Calculated properties

[LDA (VWN)] TaTiZnGa (I4̄m2): density of states within about 0.2 eV of the Fermi energy = 0.583 states/eV per atom, average vF = 4.154 10⁵ m/s
[LDA] Na₂BiOF₅ (I4mm): conduction-band effective mass = 0.63 mₑ
[SevenNet-l3i5 (machine-learned potential)] CaZnO₂ (R3̄m): lowest ω_opt(Γ) (< 0 if imaginary) = 124.2 cm-1
[r2SCAN+rVV10] AgCdAlTe₃ (Cm): conduction-band effective mass = 0.13 mₑ
[HSEsol] AuSi (Immm), in the CuSi lattice: calculated bandgap energy = 0.00 eV
[r2SCAN] TlVOBr₃Cl (P1) (remark: doubtful): ⟨ε∞⟩ = 7.040, isotropically averaged refractive index n(λ → ∞) = 2.653
[PBEsol] La₂AlGe (Amm2): atomic volume = 26.8 A^3/atom
[PBEsol] YAuInAl₄ (P4/mmm): density of states within about 0.2 eV of the Fermi energy = 0.329 states/eV per atom, isotropic shear modulus μ (Hill approximation) = 33.50 GPa, Hill-averaged Young's modulus = 88.60 GPa, C11 = 155.3 GPa, C12 = 38.09 GPa, C13 = 54.84 GPa
[PET-OMAD-S (machine-learned potential)] Sc2SSe2 (Immm): bulk modulus = 52 GPa
[RPA@r2SCAN] KNO2 (C2) (remark: doubtful: it includes the strain energy of another functional's geometry): formation enthalpy = -0.95 eV atom⁻¹ [expt.: KNO2 (phase not stated): formation enthalpy = -88.5 kcal/mol (298 K)]
[LDA] MgMoCu₂ (P4/mmm): atomic volume = 13.4 A^3/atom
[SevenNet-0+D3(BJ) (machine-learned potential)] SrReF₆ (R3̄) (remark: doubtful: it relaxed to a cell whose proportions differ from the given one's by over 8%): formation enthalpy = -2.70 eV atom⁻¹
[PBEsol+DMFT] ScPd₂Ga (P6₃/mmc): largest lasting magnetic moment of any d shell in the paramagnetic regime = 0.008 μB, maximum instantaneous local moment of a d shell = 0.734 μB, quasiparticle mass enhancement factor m*/mb = 1.007
[r2SCAN+D3(BJ)] Sr₂PbS₃ (P3̄m1): formation enthalpy = -1.94 eV atom⁻¹
[MACE-MPA-0+D3(BJ) (machine-learned potential)] KMg₄Sb₃ (R3̄m): C44 = 20.93 GPa, Poisson's ratio from the Hill-averaged bulk and shear moduli = 0.274, polycrystalline longitudinal elastic wave velocity vl = 3.806 km s⁻¹, vt (polycrystal) = 2.124 km s⁻¹, Debye characteristic temperature from elastic data = 229.5 K
[PBEsol] C40 CrSi₂ (P6₂22): lowest ω_opt(Γ) (< 0 if imaginary) = 205.3 cm-1